{"compound": "4H-carborundum", "system": "Mg on the Si site complexed with a C antisite on the Si site, 4H polytype, charge 0, spin 1, on the hexagonal site of Si and the quasi-cubic site of Si, about C1 symmetry, nucleus: C with 3 Si at 1.82 to 1.83 Å and 1 Mg at 2.09 Å, 3.12 Å from the atom with the most spin", "method": "HSE06", "remark": "the ground state is unsure", "principal ¹³C hyperfine value (smallest in size) [MHz]": -0.33, "principal ¹³C hyperfine value (middle in size) [MHz]": 0.52, "principal ¹³C hyperfine value (largest in size) [MHz]": 22.6, "core-polarization part of the isotropic ¹³C hyperfine coupling [MHz]": -8.88}
{"compound": "bare Si(100)-p(2×2) with asymmetric dimers", "system": "reaction AlCl3 → AlCl2* + Cl* (dissociative adsorption), computational cell spanning 1.18 nm^2", "method": "r2SCAN+rVV10", "remark": "the saddle may be that of another motion", "change in the cell's outward dipole (at the transition state, from the surface before the step) [e Å]": -0.26, "Hirshfeld charge of the reacting Al atom (at the transition state) [e]": 0.37, "Hirshfeld charge of the reacting Cl atom (at the transition state) [e]": -0.12}
{"compound": "amorphous gallium-zinc oxide (5:1 Ga:Zn)", "system": "O atom (bonded to 3 Ga; 2.99 Å from the defect) at an O vacancy holding one H (charge +1; as H on metal; the missing O was bonded to 3 Ga and 1 Zn; nearest metals Ga at 1.7 Å, Ga at 2.1 Å, Ga at 2.3 Å, Zn at 2.8 Å and Ga at 3.5 Å)", "method": "r²SCAN", "remark": "such values missed their lab check; a learned potential made the glass", "quadrupole coupling C_Q of ¹⁷O [MHz]": 3.82, "field-gradient asymmetry η": 0.44}
{"compound": "amorphous gallium-zinc oxide (1:1 Ga:Zn)", "system": "O atom (neighbours Ga at 1.93 Å (which has 4 O), Zn at 1.94 Å (4 O), Ga at 2.00 Å (3 O), Zn at 2.07 Å (4 O); 1.7 Å from the defect) at an O vacancy (charge 0; the missing O was bonded to 2 Ga and 1 Zn; nearest metals Ga at 1.4 Å, Zn at 1.8 Å, Ga at 2.0 Å, Zn at 3.1 Å and Zn at 3.2 Å)", "method": "r2SCAN with half a core hole", "remark": "such values missed their lab check; a learned potential made the glass", "shift of the onset of the O K-edge absorption (relative to the same atom without the defect) [eV]": 0.23, "shift of the centroid of the O K-edge absorption (relative to the same atom without the defect) [eV]": 0.36}
{"compound": "amorphous multicomponent oxide with In, Ga and Zn cations in a mole ratio of 5:1:3", "system": "Ga atom (bonded to 4 O; 2.65 Å from the defect) at an O vacancy holding one H (charge +1; as H on metal; the missing O was bonded to 2 In and 2 Zn; nearest metals Zn at 1.9 Å, Zn at 2.0 Å, In at 2.2 Å, In at 2.4 Å and Ga at 3.3 Å)", "method": "HSE06 on r2SCAN geometries", "remark": "such values missed their lab check; a learned potential made the glass", "quadrupole coupling C_Q of ⁷¹Ga [MHz]": 8.7}
{"compound": "gaseous ZnEt(nPr)", "system": "name: ethyl(propyl)zinc", "method": "binary-encounter-Bethe (BEB) theory on G0W0 levels//ωB97X-D3(BJ)", "remark": "not checked against measurements", "total electron-impact ionization cross section at 70 eV [Å²]": 18.3, "total electron-impact ionization cross section at 100 eV [Å²]": 17.9, "total electron-impact ionization cross section at 200 eV [Å²]": 14.6, "total electron-impact ionization cross section at 500 eV [Å²]": 8.92, "total electron-impact ionization cross section at 1000 eV [Å²]": 5.54}
{"compound": "cubic boron monoarsenide", "space_group": "F-43m, #216", "system": "Be on the B site complexed with an As antisite on the B site, charge -1, atom: As with 4 As at 2.38 to 2.43 Å, part of the defect", "method": "HSE06 ΔSCF on r2SCAN geometries", "remark": "such values missed their lab check; one k-point can split like atoms by about 0.3 eV", "core-level As 3d binding-energy shift (relative to the perfect crystal) [eV]": -0.67}
{"compound": "wurtzite aluminium nitride", "space_group": "P63mc, #186", "system": "Ti on the Al site complexed with S on the N site, charge +1, spin 1/2, about Cs symmetry, nucleus: Ti with 4 N at 1.91 to 2.38 Å and 1 S at 2.36 Å, part of the defect and with the most spin", "method": "HSE06", "remark": "not checked against measurements", "quadrupole coupling eQVzz/h of ⁴⁷Ti [MHz]": -31.4, "field-gradient asymmetry η": 0.68}
{"compound": "Ni3Si", "space_group": "Pm-3m", "system": "Os on Ni's site", "method": "PBEsol on r2SCAN geometries", "remark": "not checked against measurements", "solution energy (against bulk Os and bulk Ni) [eV]": 1.41}
{"compound": "dissociation of adsorbed CCCH2O into adsorbed CH2CC and O on Ir(100)", "method": "harmonic transition-state theory on optB88-vdW//rev-vdW-DF2", "remark": "the same calculation in rev-vdW-DF2 missed its lab check on barriers", "log10 of the forward rate constant in s⁻¹ (200 °C)": 6.3, "log10 of the forward rate constant in s⁻¹ (300 °C)": 7.6, "log10 of the forward rate constant in s⁻¹ (400 °C)": 8.5, "log10 of the backward rate constant in s⁻¹ (300 °C, per site at unit coverages)": 2.0}
{"compound": "m-HfO2(001)/a-SiO2 heterostructure", "system": "O atom (bonded to 1 H at 0.97 Å and 2 Hf at 2.00 to 2.30 Å; bonded to the added H; 0.2 Å into the monoclinic HfO2 from the interface) at interstitial H (charge +1; 0.5 Å into the amorphous SiO2 from the interface) in a stack", "method": "HSE06 ΔSCF", "remark": "atoms' shifts narrowly missed their lab check; one small model of the interface", "core-level O 1s binding-energy shift (relative to the same atom without the defect) [eV]": 2.93}
{"compound": "F diffusion toward the bulk at the Si-terminated IrSi(011) surface", "system": "axes b < a < c, the most weakly bound atom of an adsorbed layer of 5.1 F atoms/nm² (4 per cell), with the others left on the surface, from its most stable site up to 2.15 Å deep to that 2.15 to 4.3 Å deep", "method": "r2SCAN+rVV10 on rescaled rev-vdW-DF2 geometries", "remark": "not checked against measurements; a host atom moved far off its site; a whole plane shifted sideways, so it may depend on the slab's size", "overall barrier (without zero-point energy) [eV]": 1.75}
{"compound": "hydroxylated bixbyite In2O3(111) at a bridging-OH density of 3.4 nm⁻²", "system": "reaction O-H* + ZrCl4 → O-ZrCl3* + HCl (first ligand exchange), computational cell spanning 1.78 nm^2", "method": "rev-vdW-DF2//r2SCAN+rVV10", "remark": "not checked against measurements; includes a rearrangement of the surface", "adsorption energy before reaction (negative if bound) [eV]": -2.41}
{"compound": "amorphous multicomponent oxide with In, Ga and Zn cations in a mole ratio of 3:1:1", "system": "O atom (bonded to 2 In and 1 Ga; 3.91 Å from the defect) at an O vacancy with one H 3.9 Å away (charge -1; as H on metal; the missing O was bonded to 2 In and 1 Zn; the metals nearest to the vacant site are Ga at 1.1 Å, Zn at 1.8 Å, Zn at 2.0 Å, In at 3.3 Å and Zn at 3.4 Å)", "method": "HSE06 on r2SCAN geometries", "remark": "such values missed their lab check; a learned potential made the glass; it may ionize in a larger cell; metals trap two of the electrons, and in HSE06 such forms are almost never as stable as charge +1", "quadrupole coupling C_Q of ¹⁷O [MHz]": 5.67}
{"compound": "O-vacancy defect near the La-doped HfO2/SiO2/Si(001) interfaces", "system": "4.8 Å into the amorphous HfO2 from interface 2, the first interface of SiO2 with HfO2, total charge 0, reaction: the O vacancy + H2 → 2 H on its cations", "method": "RPBE", "remark": "one path at one site in one model; not checked against measurements", "energy of the transition state relative to the neutral site alone and H2 in the gas [eV]": 0.69, "energy of the final state relative to the neutral site alone and H2 in the gas [eV]": -1.45}
{"compound": "hydroxylated rutile SnO2(110), 4.7 OH_t and 4.7 OH_b per nm²", "system": "surface O atom (bonded to 2 Sn, and to Ga of the adsorbate; 0.7 Å below the adsorbate-free surface's top heavy atom) beside the adsorbed product of the step O-GaMe2* + H2O → O-GaMe(OH)* + CH4 (earlier: GaMe3 binds at O-H and loses Me as CH4), adsorbed at a surface density of 0.78 × 10¹⁴ per cm²", "method": "r2SCAN ΔSCF on r2SCAN+rVV10 geometries", "remark": "its lab check passed, but had no case like this; the product may have lower forms", "core-level O 1s binding energy (from the vacuum level of the adsorbate-free surface, calibrated to one measured line) [eV]": 536.20, "core-level O 1s binding-energy shift (relative to the substrate's own line) [eV]": 0.19, "initial-state part of the O 1s shift (relative to the substrate's own line) [eV]": 0.00, "final-state (screening) part of the O 1s shift (relative to the substrate's own line) [eV]": 0.19}